[HSE06 on r2SCAN geometries] amorphous InGaZnO4 of low density (5.24 g/cm³), O atom (bonded to 1 Ga and 2 Zn; 3.83 Å from the defect) at interstitial H (charge -1; as a hydroxyl; nearest metals Zn at 2.4 Å, Zn at 2.4 Å, Ga at 2.7 Å, In at 3.0 Å and Zn at 3.4 Å) (remark: such values missed their lab check; a learned potential made the glass; metals trap two of the electrons, and in HSE06 such forms are almost never as stable as charge +1; includes a lasting rearrangement of the glass): ¹⁷O quadrupole coupling C_Q (eQV_zz/h) = 5.03 MHz